crystal; space group; case; method; BEEF-vdW adsorption energy of CO [eV]
beta-W; -; (100) face; BEEF-vdW, on RPBE's structures; -2.01
Pt5LaGe2; Immm, orthorhombic; (110) face; BEEF-vdW, on RPBE's structures; -1.15
tetragonal Mo5Si3; I4/mcm, tetragonal; (001) face; BEEF-vdW, on RPBE's structures; -1.82
AlB2-type TiB2; P6/mmm, hexagonal; (10-10) face, slab: large; BEEF-vdW, on RPBE's structures; -1.60
IrTaSi; Pnma, orthorhombic; (210) face; BEEF-vdW, on RPBE's structures; -1.71
Ti2Ta3Mo4; P-3m1; (11-20) surface; BEEF-vdW, on RPBE's structures; -2.16
W6Mo; R-3; (21-31) surface; BEEF-vdW, on RPBE's structures; -1.67
Pt3Ge2; Cmcm, orthorhombic; (110) face; BEEF-vdW, on RPBE's structures; -0.75
Zr3Sc2Ge4; P21/c, monoclinic; (100) face; BEEF-vdW, on RPBE's structures; -1.59
GaMnV6; Pm-3, cubic; (100) face; BEEF-vdW, on RPBE's structures; -2.47
Ta3V7Si6; P-62m; (0001) surface; BEEF-vdW, on RPBE's structures; -1.98
Nb5Ba2O9; P4/mmm, tetragonal; (001) face; BEEF-vdW, on RPBE's structures; -0.87
Rh4CaP3; P4/mmm, tetragonal; (001) face; BEEF-vdW, on RPBE's structures; -1.14
rock-salt TaC; Fm-3m; (100) surface, slab: large; BEEF-vdW, on RPBE's structures; -0.73
Al3Zr3C5; P63/mmc, hexagonal; (0001) face; BEEF-vdW, on RPBE's structures; -1.44
WSi; P4/nmm; (110) surface, slab: large; BEEF-vdW, on RPBE's structures; -1.65